tetragonal Be(OH)$_2$ (P$\bar{4}$m2) | r2SCAN+rVV10 | heat of formation: -1.73 eV/atom [measured: Be(OH)2 (α): formation enthalpy -902.5 kJ/mol (298.15 K)]
ReRh6Ir4 (C2/m) | r2SCAN | cell volume per atom: 14.0 Å^3/atom
1T-ZrS$_2$ | HSE06 | theoretical direct band gap: 2.36 eV
rhombohedral Li$_3$Ca$_3$Cu$_2$P$_2$ (R3m) | r2SCAN | D$_{calc}$: 2.82 g/cm³ | E$_{coh}$: 3.24 eV/atom | density of states at the Fermi level: 0.297 per eV per atom